First-principles data

crystal & symmetry & theory & result \\
\hline
Sr2HFCl2 & P-4m2 & HSE12 & calculated E$_{g}$^dir 5.979 eV; G$_{VRH}$ 25.19 GPa; aggregate Young's modulus Y (VRH) 64.00 GPa; elastic stiffness coefficient c$_{11}$ 84.77 GPa; elastic stiffness coefficient c$_{12}$ 22.90 GPa; elastic stiffness coefficient c$_{13}$ 34.81 GPa \\
CsVBr6 & C2/m & N12 & volume 38.1 Å3/atom \\